Lu2 O3, (0001) slab, t ≈ 12 Å, outermost O atoms replaced with Se; WC; theoretical Eg (direct) 1.306 eV
CaCl2-type GeO₂, V_{Ge}⁰, biaxial ε∥ = -1% on (100), 24 atoms/cell; DFT-PBEsol (remark: doubtful: the moment doesn't fit the electron count, so bands are partly filled on this k-mesh); net magnetic moment of the simulation cell (spin only) 3.692 μB; maximum local spin moment 0.345 μB
Ge1 N4 Si2 (Pm), B_{Ge} (site 1 of 2), 1-in-4 replacement; DFT-PBEsol; substitution energy 0.21 eV
C14 YOs₂, Sc_{Y}, 25% Sc substitution; DFT-r2SCAN; lattice constant a 5.241 Å; lattice constant c 8.854 Å; average of the 16 shortest interatomic distances from the doping site 3.127 Å; relative change in volume per atom -1.825 %
Br1 Cl4 Cs2 I1 Ti1 (I4mm), (100) slab, 7.4 Å thick film; DFT (LDA); γ_surf 0.15 J/m²
Be5 O6 Zn1 (Cm); PBE+D3(BJ); volume 7.6 A^3/atom
As1 In1, (110) slab, t ≈ 9 Å, outermost As atoms replaced with Sb; DFT (LDA); conduction band minimum below the vacuum level 4.11 eV
Cu3 Pt1 (P2/m), (100) slab, 12.6 Å thick film; rev-vdW-DF2; mean density of states in a window of roughly ±0.2 eV centred on EF 0.436 states/eV per atom
Ni3 Pt1 (C2/m), (100) slab, 8.5 Å thick film; DFT-r2SCAN (remark: doubtful: it includes the strain energy of another functional's geometry); γ_surf 1.89 J/m²
Bi1 Ge2 Sb1 Te5 (Cm); DFT-PBEsol (remark: doubtful: it includes the strain energy of another functional's geometry); formation energy per atom -0.06 eV atom⁻¹
Mg1 Se6 Zn5 (Pmm2), V_{Zn}⁰ (site 1 of 3), 24-atom cell, μi = μi(pure element); DFT-r2SCAN; defect formation enthalpy ΔHf 3.87 eV
ordered Sc₀.₆In₀.₂Ga₀.₂N (Cm); DFT-PBE; volume 11.5 A^3/atom
ordered Sn₃Mg₀.₅Zn₀.₅O₄ (P1); MACE-MPA-0 (machine-learned potential); bulk modulus B0 27 GPa
brookite (TiO₂), (010) slab, 13.9 Å thick film; DFT-r2SCAN; E_vac − E_VBM 8.10 eV; vs experiment: TiO2 (anatase, I41/amd): ionisation energy = 7.3 eV (valence band maximum relative to vacuum)
Cd1 Pb1 S1 Se1 (R3m), (11-20) slab, 4.1 Å thick film; DFT-PBEsol; E_vac − E_VBM 5.13 eV
Al1 Ga1 N1 P1 (P3m1), Pb_{Al} (3-fold site), 1-in-8 replacement; r2SCAN+rVV10 (remark: doubtful); net magnetic moment of the simulation cell (spin only) 0.260 μB; maximum local spin moment 0.041 μB
In1 La2 Ru6 Si3 (Pmm2), Sr_{La} (next to 2 In, 2 La, 12 Ru and 4 Si), 1-in-4 replacement; DFT-PBEsol; mean density of states in a window of roughly ±0.4 eV centred on EF 0.817 states/eV per atom
cadmoselite (CdSe), (10-10) slab, 14.9 Å thick film; bond-order (force field); γ_surf 0.64 J/m²
As2 Ba2 Cd1 (Cmc2₁), (100) slab, 4.6 Å thick film; DFT-r2SCAN (remark: doubtful: it includes the strain energy of another functional's geometry); γ_surf 0.60 J/m²
marcasite-type RuAs₂ (Pnnm), Sn_{As}, 1-in-16 replacement; DFT-PBE; theoretical occupied-unoccupied gap 0.000 eV
ordered PtS₀.₅SeTe₀.₅ (P3m1), As_{S}, 1-in-4 replacement; r2SCAN+rVV10 (remark: doubtful: it includes the strain energy of another functional's geometry); substitution energy 0.01 eV
Mg1 Te3 Zn2 (P3m1), (11-20) slab, 8.7 Å thick film; PBE+D3(BJ); E_vac − E_VBM 5.39 eV
Br1 Cl5 Rb2 Sn1 (I4mm); DFT-PBE; relative permittivity εr (electronic contribution, averaged over directions) 2.806; static refractive index n(0) averaged over directions 1.675
Bi4 Sb2 Te9 (C2/m), free-standing 2D crystal, 2-layer; DFT-HSE06; conduction band minimum below the vacuum level 4.35 eV
Fe2 Ni1 Pt1 (Pmmm); WC (remark: doubtful: it includes the strain energy of another functional's geometry); formation energy per atom -0.14 eV atom⁻¹
Al1 As2 Ga2 Sb1 (Imm2), (100) slab, 4.2 Å thick film; HSE06@PBE; conduction band minimum below the vacuum level 3.71 eV
Al2 Ga2 In1 N6 Y1 (Cm); DFT-PBE (remark: doubtful: it includes the strain energy of another functional's geometry); GaInAlN₃–GaYAlN₃ mixing energy (C2/m endmembers as reference) -1.053 meV atom⁻¹
GeSi3 (Pmm2), In substituting for Si (site 2 of 3), under +1% of biaxial strain in the (100) plane ({110} on the underlying cubic axes), 1 in 24; DFT-PBE (remark: doubtful); substitution energy 1.26 eV
Mo1 N1, (11-20) slab, t ≈ 7 Å, outermost Mo atoms replaced with Nb; DFT-PBE; theoretical bandgap energy 0.00 eV
RuCo5 (P2/m), (001) surface, 6.2 Å film; DFT-r2SCAN (remark: doubtful: it includes the strain energy of another functional's geometry); γ_surf 2.52 J/m²
HfSn3O8 (P2/m); HSE06@PBE; theoretical maximum gap around the Fermi energy 3.096 eV; theoretical occupied-unoccupied gap 3.096 eV
Tl3AsSe3 (R3m); PW91 (remark: doubtful: it includes the strain energy of another functional's geometry); formation energy per atom -0.31 eV atom⁻¹